Computed values

Within r2SCAN+rVV10//rev-vdW-DF2, the dissociation of adsorbed SiH<sub>3</sub>Cl into adsorbed SiH<sub>3</sub> and Cl on I-covered, Si-terminated tetragonal MoSi<sub>2</sub>(112) (5.6 I nm⁻²) (surface cell area 1.24 nm²) (remark: the same calculation in rev-vdW-DF2 missed its lab check on clean surfaces' barriers; the barrier may be too high, as the path starts above the reactants' lowest state; the surface itself rearranges; the layer rearranges into a higher form than its reference, and a lower one may exist; the search may have missed a lower arrangement of the layer; it binds differently on the clean surface) is found to have a change in apparent activation energy relative to the clean surface, both measured from the gas phase of 1.29 eV.
The band of the rock of NH2 bonded to N and Rh (mixed with the twist of NH2 bonded to N and Rh; bend of NH bonded to N and two Rh; one mode per cell) at the reacting site after the step N2H4 → NHNH2* + H* (N2H4 dissociates at a bond to H) on bare (111)-oriented Rh (cell area 1.0 nm²) was studied in r2SCAN+rVV10 (remark: such values missed their lab check in r2SCAN+rVV10; the product may have lower forms), where its band position (harmonic approximation) equals 625 cm^-1 and its harmonic frequency of the deuterated isotopologue (D replacing H) equals 468 cm^-1.
The etch step *OH + *OH → *O + H2O(g) (H2O forming from OH and a neighbouring OH; once the site has reacted with 2 HF) on SnO<sub>2</sub>(110) (rutile, P4_2/mnm, clean surface) (1.29 nm² surface cell) was studied in r2SCAN+rVV10 (remark: not checked against measurements; sensitive to the slab's thickness; the initial surface may have a lower form), where its ΔE<sub>r</sub> (final state: separated products) equals 3.75 eV and its ΔE to the adsorbed products, before desorption equals 1.52 eV.
Within ωB97X-D3(BJ), the gas-phase ligand exchange NiCp(NO) + Al(CH3)3 → Ni(CH3)(NO) + Al(CH3)2Cp is found to have an Al-C distance (new bond, second product) of 2.26 angstrom, a Mayer bond order (MBO) of the newly formed Al–C bond in the second product of 1.88 and a Hirshfeld atomic charge of Al in the second reaction product of 0.50 e.
An O atom (bonded to 1 H at 0.98 Å and 2 Hf at 2.22 to 2.40 Å; bonded to the added H; 0.7 Å into the amorphous InGa3Zn2O8 from the interface) at interstitial H (charge +1; 0.9 Å into the amorphous InGa3Zn2O8 from the interface) in a stack of amorphous HfO<sub>2</sub>/amorphous InGa<sub>3</sub>Zn<sub>2</sub>O<sub>8</sub> heterostructure was studied in PBEsol ΔSCF on HSE06 geometries (remark: atoms' shifts narrowly missed their lab check; one small model of the interface), where its O 1s binding energy shift relative to the average inside the defect-free amorphous InGa<sub>3</sub>Zn<sub>2</sub>O<sub>8</sub> equals 0.54 eV, its O 1s initial-state shift with respect to the average binding energy in the interior of the amorphous InGa<sub>3</sub>Zn<sub>2</sub>O<sub>8</sub> without the defect equals 0.08 eV and its final-state relaxation component of the oxygen 1s photoemission shift from the average line inside the amorphous InGa<sub>3</sub>Zn<sub>2</sub>O<sub>8</sub> before the defect is introduced equals 0.46 eV.
The etch step (*Ge)(*GeF)GeF2 + H2O(g) → (*Ge)GeF2(OH) + *GeHF (H2O breaking the Ge-Ge chain bond; once the site has reacted with 1 F2) on Ge(110), with one F on each top Ge atom (1.36 nm² cell) was studied in r2SCAN+rVV10, where its transition-state shift in the cell's outward dipole moment, referenced to the surface before the step equals 0.29 e Å, its Hirshfeld charge on the reacting O atom at the transition state equals -0.18 e, its Hirshfeld charge on the reacting H atom at the transition state equals 0.04 e and its change in outward dipole moment per cell from the initial surface to the adsorbed products equals 0.22 e Å.
A surface Mo atom (bonded to 10 Mo, and to F and Ta of the adsorbate; level with the adsorbate-free surface's top heavy atom) beside intact adsorbed TaF5 on adsorbate-free Mo (110) facet (surface concentration Γ = 0.89 nm⁻²) was studied in r2SCAN on r2SCAN+rVV10 geometries (remark: partly dissociated, with a bond stretched by over 18%), where its Q<sub>Bader</sub> of Mo (ground state) equals 0.03 e and its net Bader charge of the core-ionized molybdenum atom, core-hole charge included equals -0.43 e.
the sublimation Pb2(hmds)2(OiPr)2(s) → Pb2(hmds)2(OiPr)2(g) (molecular crystal, space group P-1, 1 formula unit per primitive cell) was studied in PBE0-D4//rev-vdW-DF2 (remark: the same calculation in rev-vdW-DF2 missed its lab check on differences between like compounds), where its static-lattice sublimation energy equals 138.6 kJ mol⁻¹, its molar sublimation enthalpy Δ_subH_m(298 K) equals 136.2 kJ mol⁻¹ and its D4 contribution to ΔE<sub>sub</sub> (static) equals 160.5 kJ mol⁻¹.